crystal & symmetry & theory & shear modulus μ [GPa] & tensile modulus [GPa] \\
\hline
V2RhIr & Amm2 & r²SCAN & 115 & 301 \\
YTaIr2Sb2 & I-42d & r²SCAN & 71 & 184 \\
Sc2MgZrB4N2 & R-3m & r²SCAN & 161 & 375 \\
ZrTi2Nb4In & P4mm & r2SCAN+rVV10 & 31 & 86 \\
MgSc5S6 & P-3m1 & r²SCAN & 57 & 144 \\
Pb12Bi2Se15 & I4/m & r2SCAN+rVV10 & 26 & 67 \\
HfZnGa2 & P4/mmm & GGA-PBEsol & 70 & 175 \\
RhSnSbO6 & Pc & r²SCAN & 98 & 254 \\
In3Ir4Sb3Te6 & R3 & r²SCAN & 53 & 132 \\
LuTe3 & Cmcm & r2SCAN+D4 & 23 & 59 \\
Sc2WC3 & P3112 & r²SCAN & 168 & 402 \\
Ti3W2O12 & Pbcn & r²SCAN & 32 & 81 \\